First-principles data

ωB97M-V//r²SCAN+rVV10 predicts that PCl3 on clean Ge(100)-p(2×2) with buckled dimers (coverage 0.78 per nm², reacted: split into PCl2 (on Ge) and Cl (on Ge), 1 P-Cl bond opened) (remark: the same calculation in r2SCAN+rVV10 missed its lab check; other products may be lower) has an energy change on reactive adsorption of the gas-phase molecule (negative if exothermic) of -2.55 eV.